Computed values

1. barium lanthanum scandium oxide BaLaScO₄ (P4/nmm): DFT-PBE net magnetic moment μ 0.00 μB/atom
2. nickel manganese fluoride NiMnF₆ (Fm-3m): DFT-PBE net magnetic moment μ 0.62 μB/atom [experiment: NiMnF6 (LiSbF6 type, R-3): saturation moment per atom = 0.569 μB (4.2 K, magnetization vs 1/H)]
3. nickel thorium sulfide NiThS (P6₃/mmc): DFT (r2SCAN) net magnetic moment μ 0.00 μB/atom
4. ruthenium silicide Ru₅Si₃ (Pbam): DFT (r2SCAN) net magnetic moment μ 0.00 μB/atom
5. PdSn (Pnma): DFT (r2SCAN) net magnetic moment μ 0.00 μB/atom
6. ThCr2Si2-type BaRu₂As₂: r²SCAN+rVV10 net magnetic moment μ 0.00 μB/atom
7. Hf2Mo3Os (P63/mmc): DFT (r2SCAN) net magnetic moment μ 0.00 μB/atom
8. antifluorite K₂O: DFT (r2SCAN) net magnetic moment μ 0.00 μB/atom
9. rubidium manganese zinc arsenide RbMn₂Zn₂As₃ (P4mm): r²SCAN+rVV10 net magnetic moment μ 0.00 μB/atom
10. Sm4Tl3Si2 (Cmmm): DFT (r2SCAN) (remark: 4f moments left out) net magnetic moment μ 0.00 μB/atom
11. rubidium lead fluoride Rb₂PbF₆ (P-3m1): DFT (r2SCAN) net magnetic moment μ 0.00 μB/atom
12. potassium titanium nickel arsenide KTiNi₅As₂ (P4/mmm): DFT (r2SCAN) net magnetic moment μ 0.00 μB/atom
13. sodium gadolinium manganese fluoride NaGdMnF₆ (P3): DFT-PBE net magnetic moment μ 0.00 μB/atom
14. manganese nickel copper germanide Mn₄Ni₇Cu₂Ge₃ (Cm): DFT (r2SCAN) net magnetic moment μ 1.13 μB/atom
15. sodium chromium vanadium fluoride NaCrVF₆ (Pc): DFT (r2SCAN) net magnetic moment μ 0.00 μB/atom
16. cesium magnesium sulfide Cs₂Mg₃S₄ (C222): hybrid DFT (HSE06) net magnetic moment μ 0.00 μB/atom